Q: What does PBEsol give for NbP (Pnma) (+2.4% biaxial strain in the (100) plane)?
A: The maximum first-shell bond length around niobium is 2.713 Å and the strain along the (100) plane normal is -2.076 %.

Task: estimate the PBE result for Nb2ZrHfO8 (Pmm2, No. 25) (biaxially strained by +1.5% in the (001) plane).
Answer: maximum first-shell bond length around niobium 2.058 Å and strain along the (001) plane normal -0.740 %

Q: What does PBE+D3(BJ) give for Nb3Ta3Br16 (Cm, No. 8) (biaxially strained by -0.5% in the (001) plane)?
A: The maximum first-shell bond length around niobium is 2.846 Å and the strain along the (001) plane normal is 0.251 %.

Task: estimate the PBE result for CrNbO4 (Cmmm).
Answer: maximum first-shell bond length around niobium 2.011 Å

Task: estimate the PBEsol result for NbV2TiO8 (Pm, No. 6) ([001] axis strained uniaxially by -3%).
Answer: maximum first-shell bond length around niobium 1.984 Å and strain averaged over the two transverse directions 1.243 %

Q: What does r²SCAN give for Nb2YLaO8 (P2, No. 3) (remark: doubtful: the result may have an error that comes from the set-up or the analysis)?
A: The maximum first-shell bond length around niobium is 2.274 Å.

Q: What does PBE+D3(BJ) give for MoW2NbSe8 (Imm2, No. 44) (at a pressure of 3 GPa)?
A: The maximum first-shell bond length around niobium is 2.554 Å and the volumetric strain is -4.769 %.

Task: estimate the r²SCAN result for NbVO5 (Pmn21) (-3% uniaxial strain along [010]).
Answer: maximum first-shell bond length around niobium 1.944 Å and strain averaged over the two transverse directions 0.536 %

Task: estimate the r²SCAN result for Nb2V2CN3 (Imm2).
Answer: maximum first-shell bond length around niobium 2.214 Å

Q: What does PBEsol give for Ta5NbN6 (Cm) (+1% uniaxial strain along [100])?
A: The maximum first-shell bond length around niobium is 2.174 Å and the strain averaged over the two transverse directions is -0.253 %.

Q: What does PBE+D3(BJ) give for NbOI2 (C2, No. 5) ([001] axis strained uniaxially by -2%)?
A: The maximum first-shell bond length around niobium is 2.043 Å and the strain averaged over the two transverse directions is 0.542 %.

Q: What does PBEsol give for Nb3TaN4 (Imm2, No. 44) (biaxially strained by -2.4% in the (001) plane)?
A: The maximum first-shell bond length around niobium is 2.194 Å and the strain along the (001) plane normal is 1.596 %.

Task: estimate the PBE result for Nb4Hf3 (Fmm2, No. 42) ([010] axis strained uniaxially by -0.5%).
Answer: maximum first-shell bond length around niobium 3.466 Å and strain averaged over the two transverse directions 0.177 %

Task: estimate the PBEsol result for V2Nb3TaC6 (C2/m, No. 12) ([010] axis strained uniaxially by +0.8%).
Answer: maximum first-shell bond length around niobium 2.260 Å and strain averaged over the two transverse directions -0.176 %

Q: What does r²SCAN give for Nb2RbO5 (Cmmm, No. 65)?
A: The maximum first-shell bond length around niobium is 2.141 Å.

Task: estimate the PBE+D3(BJ) result for WNbTe4 (Pmn21, No. 31) (biaxially strained by +2.4% in the (100) plane).
Answer: maximum first-shell bond length around niobium 2.944 Å and strain along the (100) plane normal -1.314 %

Q: What does PBE give for NbZrHf2O8 (Pmm2, No. 25)?
A: The maximum first-shell bond length around niobium is 2.046 Å.

Task: estimate the PBE+D3(BJ) result for NbLaS4 (Cm, No. 8) (at a pressure of 1 GPa).
Answer: maximum first-shell bond length around niobium 2.562 Å and volumetric strain -2.841 %

Task: estimate the PBEsol result for R-Nb2O5 ([010] axis strained uniaxially by +1%).
Answer: maximum first-shell bond length around niobium 2.175 Å and strain averaged over the two transverse directions -0.297 %

Q: What does PBEsol give for CrNb3N4 (Imm2, No. 44) (biaxially strained by -0.5% in the (010) plane)?
A: The maximum first-shell bond length around niobium is 2.240 Å and the strain along the (010) plane normal is 0.210 %.

Task: estimate the PBEsol result for Ni4WNb3Si4 (Pm, No. 6) (biaxially strained by -1.6% in the (001) plane).
Answer: maximum first-shell bond length around niobium 3.448 Å and strain along the (001) plane normal 1.585 %

Task: estimate the PBE result for NbBiPb2O6 (Amm2, No. 38).
Answer: maximum first-shell bond length around niobium 1.923 Å

Q: What does PBEsol give for MoNbO5 (Amm2, No. 38) (biaxially strained by -2.25% in the (001) plane)?
A: The maximum first-shell bond length around niobium is 1.999 Å and the strain along the (001) plane normal is 2.231 %.

Task: estimate the PBE result for Nb3Hf3C5 (Cm, No. 8) (biaxially strained by -2% in the (100) plane).
Answer: maximum first-shell bond length around niobium 2.302 Å and strain along the (100) plane normal 1.322 %

Task: estimate the PBE result for Nb3AsP2 (Imm2, No. 44) ([100] axis strained uniaxially by -2%).
Answer: maximum first-shell bond length around niobium 2.628 Å and strain averaged over the two transverse directions 0.734 %

Task: estimate the PBE result for WNbTa2O8 (C2/m, No. 12) (biaxially strained by +1.2% in the (001) plane).
Answer: maximum first-shell bond length around niobium 2.111 Å and strain along the (001) plane normal -1.456 %

Task: estimate the PBE result for TaNbO5 (Pmm2) (-1% biaxial strain in the (100) plane).
Answer: maximum first-shell bond length around niobium 2.205 Å and strain along the (100) plane normal 0.741 %

Q: What does PBE give for NbMoV2O8 (Pmmm) (+1.6% biaxial strain in the (001) plane)?
A: The maximum first-shell bond length around niobium is 2.009 Å and the strain along the (001) plane normal is -0.704 %.

Q: What does PBE give for Nb4AsP3 (C2) (-1% uniaxial strain along [010])?
A: The maximum first-shell bond length around niobium is 2.593 Å and the strain averaged over the two transverse directions is 0.257 %.

Q: What does PBE give for Mo2WNb (Pm, No. 6) (biaxially strained by +3% in the (001) plane)?
A: The maximum first-shell bond length around niobium is 2.873 Å and the strain along the (001) plane normal is -2.524 %.

Q: What does PBEsol give for Nb3Ti2HfN6 (C2/m, No. 12) ([001] axis strained uniaxially by -1%)?
A: The maximum first-shell bond length around niobium is 2.265 Å and the strain averaged over the two transverse directions is 0.303 %.

Q: What does PBEsol give for Nb3TaC4 (Pmm2, No. 25) (biaxially strained by +1.2% in the (100) plane)?
A: The maximum first-shell bond length around niobium is 2.346 Å and the strain along the (100) plane normal is -0.694 %.